DFT results

1. AlGa3N2As2 [Fmm2]: SevenNet-0 (machine-learned potential) Ga2NAs–Al2NAs mixing energy (P-4m2 endmembers as reference) -4.891 meV per atom